DFT results

- La2 P1 Zn1 in Cmcm: r2SCAN+rVV10 G-modulus 26.9 GPa, E 70.1 GPa, Poisson ratio 0.30, density ρ 5.54 g/cm3, bulk modulus 58.8 GPa, universal elastic anisotropy index 0.68